DFT results

Cs3AgO2 (space group C2/c)
functional: HSE
calculated minimum vertical gap between the valence and conduction bands: 2.60 eV

CsF3OV (space group P4212)
functional: r²SCAN+rVV10
calculated minimum vertical gap between the valence and conduction bands: 2.10 eV

P4Pb3S15Tl4 (space group P1)
functional: r²SCAN
calculated minimum vertical gap between the valence and conduction bands: 2.46 eV

CuP2YZn (space group P3m1)
functional: HSE
calculated minimum vertical gap between the valence and conduction bands: 1.40 eV

thallium manganese trichloride (space group Pnma)
functional: r²SCAN+U
calculated minimum vertical gap between the valence and conduction bands: 3.48 eV

BeKSb (space group P63/mmc)
functional: HSE
calculated minimum vertical gap between the valence and conduction bands: 1.84 eV

AlHIn2Te4 (space group Cm)
functional: HSE
calculated minimum vertical gap between the valence and conduction bands: 1.56 eV

manganese monoxide (space group Pmn21)
functional: PBE+U
calculated minimum vertical gap between the valence and conduction bands: 1.07 eV

Ba2HfO6Ti (space group Fm-3m)
functional: r²SCAN
calculated minimum vertical gap between the valence and conduction bands: 2.90 eV

LiMnN (space group P4/nmm)
functional: r²SCAN
calculated minimum vertical gap between the valence and conduction bands: 0.96 eV

Cl4Li2Sr (space group Ama2)
functional: GGA-PBE
calculated minimum vertical gap between the valence and conduction bands: 5.41 eV

Lu4N2S3 (space group C2/m)
functional: HSE
calculated minimum vertical gap between the valence and conduction bands: 2.44 eV

barium diiodide (space group Fm-3m)
functional: HSE
calculated minimum vertical gap between the valence and conduction bands: 4.48 eV

Pb(OH)Cl (space group C2/m)
functional: HSE
calculated minimum vertical gap between the valence and conduction bands: 3.78 eV

As8K5Na3Pt4 (space group Pmm2)
functional: HSE
calculated minimum vertical gap between the valence and conduction bands: 0.53 eV

Fe2H13Li5 (space group R-3)
functional: GGA-PBE
calculated minimum vertical gap between the valence and conduction bands: 0.56 eV

germylpotassium (space group P21/m)
functional: HSE
calculated minimum vertical gap between the valence and conduction bands: 3.25 eV

Ba2BiLaO6 (space group Fm-3m)
functional: HSE
calculated minimum vertical gap between the valence and conduction bands: 4.06 eV
observed: Ba2BiLaO6 (monoclinic double perovskite, C2/m): optical gap 1.77 eV (powder, diffuse reflectance)

SbCl5·H2O (space group P1)
functional: HSE
calculated minimum vertical gap between the valence and conduction bands: 4.07 eV

Ag3VO4 (space group I-42m)
functional: GGA-PBE
calculated minimum vertical gap between the valence and conduction bands: 0.85 eV

Ba2NbO6Tl (space group R-3)
functional: HSE
calculated minimum vertical gap between the valence and conduction bands: 3.97 eV
calculated density: 7.50 g cm⁻³
E_compound − E_competing phases: -26 meV per atom

LiNaS (space group P4/nmm)
functional: GGA-PBE
calculated minimum vertical gap between the valence and conduction bands: 3.07 eV

CuK2Sb (space group Cmcm)
functional: GGA-PBE
calculated minimum vertical gap between the valence and conduction bands: 1.27 eV

Ag3Bi2LiO6 (space group P6322)
functional: r²SCAN
calculated minimum vertical gap between the valence and conduction bands: 1.56 eV

F3Rb (space group R-3m)
functional: PBE0
calculated minimum vertical gap between the valence and conduction bands: 5.43 eV
calculated density: 2.38 g cm⁻³

NaVH4 (space group P-6)
functional: r²SCAN
calculated minimum vertical gap between the valence and conduction bands: 2.10 eV

PMW (space group Fm-3m)
functional: HSE
calculated minimum vertical gap between the valence and conduction bands: 3.83 eV

AlBeLi2NaS4 (space group Pc)
functional: r²SCANh
calculated minimum vertical gap between the valence and conduction bands: 3.99 eV
calculated density: 2.06 g cm⁻³
E_compound − E_competing phases: 141 meV per atom

Mg2WTe2Cl4 (space group R3m)
functional: HSE
calculated minimum vertical gap between the valence and conduction bands: 1.35 eV

I6PtSn (space group R-3)
functional: HSE
calculated minimum vertical gap between the valence and conduction bands: 0.99 eV

CdO3V (space group Pnma)
functional: GGA-PBE
calculated minimum vertical gap between the valence and conduction bands: 0.33 eV

Ba3O9Po2Th (space group P-3m1)
functional: HSE
calculated minimum vertical gap between the valence and conduction bands: 2.12 eV
calculated density: 7.48 g cm⁻³
E_compound − E_competing phases: 60 meV per atom